Calculated properties

compound & symmetry & functional & bulk modulus [GPa] \\
\hline
cubic ScZrZn$_{2}$ & Fm$\bar{3}$m & PET-MAD-S 1.6 (machine-learned potential) & 81 \\
Co3Pd5Ni2 & P3m1 & DFT (r2SCAN) & 193 \\
cubic NbMo$_{3}$ & Fm$\bar{3}$m & DFT (PBEsol) & 256 \\
La2PdRh & Pm & DFT (PBEsol) & 82 \\